Calculations on rhombohedral B4Ni (R-3m, rhombohedral) (-1% biaxial strain in the (0001) plane) with DFT (r2SCAN) yield a lowest optical phonon at the zone centre (negative if imaginary) of 290.5 cm⁻¹.

With r2SCAN+D3(BJ)-ATM, we obtain for tetragonal BBaCu2P (I4mm, tetragonal) (on the lattice of BaIr2BP) a density of states within about 0.2 eV of the Fermi level of 0.437 states/eV per atom.

With rVV10, we obtain for trigonal F2LiMn3S4 (P-3m1, trigonal) a density of states within about 0.2 eV of the Fermi level of 0.386 states/eV per atom, a spin polarisation near the Fermi level of 65.20 %, a shear modulus (Hill average) of 18.10 GPa, a Young's modulus (Hill average) of 48.09 GPa, an elastic constant C11 of 107.8 GPa and an elastic constant C12 of 61.96 GPa.

With TASK, we obtain for rhombohedral ordered CdSe0.8Te0.2 (R3m, rhombohedral) a hole mass (harmonic mean over directions) of 0.383 m_e.